DFT results

A (110)-oriented surface of Heusler Ni2MnSn (Fm-3m, No. 225) (8.6 Å thick film) was studied in GGA-PBE, where its work function φ equals 4.4 eV.
Within r²SCAN, a (10-10)-oriented surface of breithauptite (NiSb) (6.8 Å thick film) is found to have a work function φ of 4.8 eV.